According to PBEsol, Heusler TaNi2Al ((001) plane strained biaxially by -0.5%) has a lowest optical phonon frequency at Γ (imaginary shown as negative) of 126.4 1/cm.